Calculated properties

| formula | symmetry | system | theory | remark | result |
|---|---|---|---|---|---|
| AuCu$_3$Al$_2$ | I4$_1$/amd, tetragonal | (001) face, film thickness 5.7 Å | r²SCAN | - | average nearest-neighbor distance 2.643 Å; z$_{max}$ − z$_{min}$ of the slab's atomic positions 3.876 Å; smallest interatomic separation 2.643 Å |
| Ba$_2$HgO$_2$Br$_2$ | C2/m, monoclinic | (010) face, film thickness 6.4 Å | HSE | - | average nearest-neighbor distance 2.481 Å; z$_{max}$ − z$_{min}$ of the slab's atomic positions 4.905 Å; smallest interatomic separation 1.949 Å |
| YInSe$_3$ | P2$_1$/m, monoclinic | (010) face, film thickness 6.2 Å | HSE | - | average nearest-neighbor distance 2.616 Å; z$_{max}$ − z$_{min}$ of the slab's atomic positions 4.733 Å; smallest interatomic separation 2.445 Å |
| ordered Mg$_{0.5}$Zn$_{0.5}$La | Fm$\bar{3}$m, cubic | (110) face, film thickness 13.4 Å | r²SCAN | - | average nearest-neighbor distance 3.227 Å; z$_{max}$ − z$_{min}$ of the slab's atomic positions 11.33 Å; smallest interatomic separation 3.113 Å |
| WCr | - | (001)-oriented film, approx. thickness 12 Å, Ta instead of the outermost W | GGA-PBEsol | - | average nearest-neighbor distance 2.563 Å; thickness between the outermost atoms 10.34 Å; first-neighbor distance from a substitutional site to the film's host atoms 2.586 Å |
| LiGaS$_2$ | I$\bar{4}$2d, tetragonal | - | HSE | doubtful: two programs disagree under PBEsol | average nearest-neighbor distance 2.319 Å |
| ZrTi$_2$Nb$_6$ | C2/m, monoclinic | (010) face, film thickness 6.9 Å | r²SCAN | - | average nearest-neighbor distance 2.706 Å; z$_{max}$ − z$_{min}$ of the slab's atomic positions 4.746 Å; smallest interatomic separation 2.639 Å |
| In$_5$Ga$_3$Te$_4$Se$_4$ | Cm, monoclinic | two-dimensional structure, 1 layer thick | r²SCAN+D3(BJ) | - | average nearest-neighbor distance 2.629 Å; thickness between the outermost atoms 3.893 Å; lattice parameter along the a axis 4.089 Å; b lattice parameter 21.42 Å |
| Ag$_2$ClF$_2$ | Fddd, orthorhombic | (001) face, film thickness 7.1 Å | r²SCAN | - | average nearest-neighbor distance 2.234 Å; z$_{max}$ − z$_{min}$ of the slab's atomic positions 6.411 Å; smallest interatomic separation 2.104 Å |
| EuPdGe$_3$ | I4mm, tetragonal | (100) face, film thickness 8.9 Å | GGA-PBEsol | - | average nearest-neighbor distance 2.602 Å; z$_{max}$ − z$_{min}$ of the slab's atomic positions 6.929 Å; smallest interatomic separation 2.395 Å |
| BaAu$_5$ | P6/mmm, hexagonal | (10$\bar{1}$0) face, film thickness 12.0 Å | r²SCAN | - | average nearest-neighbor distance 2.857 Å; z$_{max}$ − z$_{min}$ of the slab's atomic positions 10.78 Å; smallest interatomic separation 2.680 Å |
| Pd3AuSn | - | (001) film, about 9 Å thick (on the ordered crystal's own axes), with Ag for the outermost Sn | GGA-PBEsol | - | average nearest-neighbor distance 2.711 Å; thickness between the outermost atoms 6.981 Å; first-neighbor distance from a substitutional site to the film's host atoms 2.792 Å |